Calculated properties

Calculations on the band of the C-H stretch of CH3 bonded to N (the 2nd highest in wavenumber of 3 such; one mode per cell) at the reacting site after the step N-H* + Hf(NMe2)4 → N-Hf(NMe2)3* + HNMe2 on a-Si3N4 surface model with NH2 and NH terminations (areal densities of 4.3 and 4.3 nm⁻², respectively) (1.2 nm² cell) with r2SCAN+rVV10 (remark: one small patch, and a learned potential made the glass; the product may have lower forms) yield an average length of the stretching bonds of 1.098 Å and a bond-parallel Cartesian force constant k_∥ between the two bonded atoms of 28.1 eV/Å².
With HSE06 hybrid DFT, we obtain for the Y-Al pair (Y_Zr–Al_Hf) in ordered Hf0.5Zr0.5O2 [Pc] (polar orthorhombic phase, Hf and Zr in alternate (001) planes, charge -1, spin 1/2, about C1 symmetry, nucleus: O with 1 Al at 1.98 Å, 1 Hf at 2.05 Å and 1 Zr at 2.21 Å, 2.47 Å from the atom with the most spin) (remark: this charge is never the stable one) a ¹⁷O HFC principal value A_ii (lowest in magnitude) of -5.18 MHz, a ¹⁷O HFC principal value A_ii (second largest in magnitude) of -5.62 MHz, a principal component of A(¹⁷O) with the largest absolute value of -59.4 MHz and a core-polarization contribution to the ¹⁷O isotropic hyperfine coupling constant of 15.1 MHz.
With DFT-LDA, we obtain for polar orthorhombic (Pca21) Hf0.75Zr0.25O2 with Ge on 3.12% of the cation sites (stress-free, one quasi-random Hf23Zr8GeO64 cell, single domain, axis 1 the long one and 3 along the polarization as counted from fluorite) (remark: not checked against measurements) a piezoelectric constant e33 of -1.61 C/m², a piezoelectric constant e31 of -1.53 C/m², a piezoelectric constant e32 of -1.53 C/m², a piezoelectric constant e15 of -0.23 C/m² and a piezoelectric constant e24 of 0.76 C/m².
With PBEsol on r2SCAN geometries, we obtain for an isolated Ti atom dissolved in a-SiOₓ of composition x = 1.5 (Fermi level at mid-gap) (remark: not checked against measurements; the glass is a bond-switching model; charge or spin leaves the guest in some cells) a q of the most stable charge state of 1 e.
With r2SCAN+rVV10//rev-vdW-DF2, we obtain for the reaction Cu(P(CH3)3)(acac)* → Cu(acac)* + P(CH3)3* on Al-terminated θ-CuAl2(001) precovered with 5.5 CH3 per nm² (1.83 nm² cell, acac: acetylacetonate) (remark: the same calculation in rev-vdW-DF2 missed its lab check on clean surfaces' barriers; the saddle has no imaginary mode on a rigid slab; the surface itself rearranges; the layer rearranges into a higher form than its reference, and a lower one may exist; further bonds break past the saddle) a transition-state level on the energy profile, with the gas-phase reactant as zero of -1.90 eV.
Calculations on F_O in a-Al2O3 between ruthenium electrodes with (0001) surfaces (4.3 Å from the electrode's outer plane at interface 1, in the amorphous Al2O3, at a site bonded to 3 Al, 10.5×10¹³ per cm²) with HSE06 hybrid DFT (remark: one site in one model; another charge is nearly as low; run without spin) yield a Bader charge transfer from defect to electrode, in electrons gained by the electrode of 0.49, a minimum bond length at the F atom (F–Al bond) of 1.850 Å and an atoms-in-molecules (AIM) net charge on the fluorine atom of -0.92 e.
With RPBE//rev-vdW-DF2, we obtain for atomic O adsorbed on Si-terminated MnP-type RhSi(011) (axes b < a < c) precovered with 15.2 Si per nm² (1.58 nm² cell) (remark: the same calculation in rev-vdW-DF2 missed its lab check on clean surfaces) a formation energy referenced to gas-phase H2O and H2 of -0.91 eV and an adsorption energy penalty vs. the clean surface (positive = weaker binding) of -1.34 eV.
With r2SCAN+rVV10, we obtain for antipolar orthorhombic (Pbca) Hf0.5Zr0.5O2 with S on 1.56% of the anion sites (stress-free, one quasi-random Hf16Zr16O63S cell) a Hf effective coordination number of 6.8, a mean interatomic distance from Hf to its bonded neighbors of 2.138 Å, a Zr effective coordination number of 6.8, a mean interatomic distance from Zr to its bonded neighbors of 2.154 Å, an O effective coordination number of 3.4 and a mean interatomic distance from O to its bonded neighbors of 2.143 Å.
Calculations on a single Bi adatom on Ta(100) with RPBE (remark: the same calculation in r2SCAN+rVV10 missed its lab check on metal adatoms) yield an adatom adsorption energy, E_ads = E(slab+atom) − E(slab) − E(atom) of -4.262 eV.
With PBEsol ΔSCF on r2SCAN+rVV10 geometries, we obtain for a surface Mg atom (bonded to 5 O, and to Al of the adsorbate; 0.1 Å below the adsorbate-free surface's top heavy atom; one of 2 alike) beside the adsorbed product of the step AlMe3 → AlMe2* + Me* on clean MgO(100) (coverage 0.71 per nm²) (remark: its lab check passed, but had no case like this; its calibration, in a metal, may not carry over; the product may have lower forms) a binding energy E_b of the magnesium 2p3/2 level with respect to the vacuum level of the surface without adsorbates (calibrated to one measured line) of 53.44 eV.
Calculations on an In atom (bonded to 5 O; 2.95 Å from the defect) at interstitial H (charge -1; as a hydroxyl; nearest metals Zn at 2.5 Å, Zn at 2.5 Å, In at 2.6 Å, In at 2.9 Å and In at 3.1 Å) in amorphous InZnO_x (In/Zn = 1/1) with HSE06 on r2SCAN geometries (remark: such values missed their lab check, which had only other elements; a learned potential made the glass; it may ionize in a larger cell; metals trap two of the electrons, and in HSE06 such forms are almost never as stable as charge +1; includes a lasting rearrangement of the glass) yield a ¹¹⁵In quadrupolar coupling constant C_Q of 298 MHz.
Calculations on the reaction Mg-O + NH3 → Mg-NH2 + H-O of one molecule with one Mg-O bond in MgSiO3 (amorphous) (at one 1.91 Å bond picked for a low transition state, with the attacked Mg bonded to 5 O, and the leaving O to 1 Si and 2 Mg at angles of 88° and 170° to the bond) with r2SCAN+rVV10 (remark: a learned potential made the glass; other bonds change too; the attacked bond doesn't fully break) yield a zero-point energy correction to the transition-state energy relative to the free gas and the empty glass of 0.05 eV and a reaction-energy zero-point correction ΔZPE (free gas and pristine glass as reference) of 0.09 eV.